Computed values

Q: What does PBEsol give for GdLi₂Au₃ [P4/mmm]?
A: The electronic DOS in a window of about ±0.2 eV centered on the Fermi energy is 0.497 states/eV per atom, the spin polarization near the Fermi level is -6.46 % and the maximum site-projected spin moment is 6.827 μB.

Task: estimate the HISS result for Sb2InSn [P4/mmm] (-3% biaxial strain in the (001) plane, other dimensions held) (remark: doubtful: the k-mesh, or the interpolation on it, may be too coarse).
Answer: electronic DOS in a window of about ±0.2 eV centered on the Fermi energy 0.417 states/eV per atom and mean Fermi velocity ⟨vF⟩ 9.659 10⁵ m/s

Q: What does WC give for A15 Cr₃Ru [Pm3̄n] (remark: doubtful: the average over energy may be far from the value at the Fermi level itself, and can even change the other way)?
A: The electronic DOS in a window of about ±0.2 eV centered on the Fermi energy is 1.460 states/eV per atom.

Task: estimate the r²SCAN result for In₃P₂As [I4/mmm].
Answer: electronic DOS in a window of about ±0.2 eV centered on the Fermi energy 0.495 states/eV per atom

Q: What does PBEsol give for CaLaGaGe [Amm2]?
A: The electronic DOS in a window of about ±0.2 eV centered on the Fermi energy is 0.500 states/eV per atom, the mean Fermi velocity ⟨vF⟩ is 3.089 10⁵ m/s, the Hill shear modulus is 34.37 GPa, the polycrystalline Young's modulus (Hill) is 85.56 GPa, the VRH Poisson's ratio is 0.245 and the polycrystalline longitudinal sound velocity is 4.415 km s⁻¹.

Q: What does mTASK give for Cd₃SbI₃ [Pm3̄m]?
A: The electronic DOS in a window of about ±0.2 eV centered on the Fermi energy is 0.168 states/eV per atom.

Task: estimate the HSE06 result for Ge3Si3C2 [Pm] (+1.5% biaxial strain in the (001) plane, other dimensions held).
Answer: electronic DOS in a window of about ±0.2 eV centered on the Fermi energy 0.063 states/eV per atom

Task: estimate the r²SCAN result for Be₂CdTe₃ [I4/mmm].
Answer: electronic DOS in a window of about ±0.2 eV centered on the Fermi energy 0.291 states/eV per atom

Q: What does PBEsol give for Ca2PdAu3Al2 [P3m1]?
A: The electronic DOS in a window of about ±0.2 eV centered on the Fermi energy is 0.488 states/eV per atom, the Hill shear modulus is 32.05 GPa, the polycrystalline Young's modulus (Hill) is 83.62 GPa, the elastic constant C11 is 141.3 GPa, the elastic constant C12 is 81.94 GPa and the elastic constant C13 is 44.82 GPa.

Q: What does HISS give for Hf5C4P [Immm]?
A: The electronic DOS in a window of about ±0.2 eV centered on the Fermi energy is 0.112 states/eV per atom.

Task: estimate the PBEsol result for BaSn [Cmcm] (remark: doubtful).
Answer: electronic DOS in a window of about ±0.2 eV centered on the Fermi energy 0.449 states/eV per atom

Task: estimate the r²SCAN result for LuNi₄Ga₂Al [R3̄m].
Answer: electronic DOS in a window of about ±0.2 eV centered on the Fermi energy 0.452 states/eV per atom

Task: estimate the PBEsol result for WNb2Ge2Si4 [C2/m] (+3% uniaxial strain along [001], other dimensions held).
Answer: electronic DOS in a window of about ±0.2 eV centered on the Fermi energy 0.282 states/eV per atom, strain energy per atom 15.39 meV atom⁻¹ and longitudinal stress in uniaxial tension (+) or compression (−) 10.90 GPa

Q: What does r²SCAN give for Nb6AgPd3 [Amm2]?
A: The electronic DOS in a window of about ±0.2 eV centered on the Fermi energy is 0.716 states/eV per atom, the Hill shear modulus is 60.27 GPa, the polycrystalline Young's modulus (Hill) is 162.6 GPa, the VRH Poisson's ratio is 0.349, the polycrystalline longitudinal sound velocity is 5.194 km s⁻¹ and the transverse sound velocity vt of the polycrystalline aggregate is 2.503 km s⁻¹.

Q: What does r²SCAN give for ε-TiO ((0001) in-plane biaxial strain of -0.75%)?
A: The electronic DOS in a window of about ±0.2 eV centered on the Fermi energy is 0.104 states/eV per atom, the strain energy per atom is 1.703 meV atom⁻¹ and the direction-averaged in-plane stress σip (positive for tension) is -3.622 GPa.

Q: What does HSE06 give for InTa₃Bi₅ [P6/mmm] (remark: doubtful)?
A: The electronic DOS in a window of about ±0.2 eV centered on the Fermi energy is 0.422 states/eV per atom.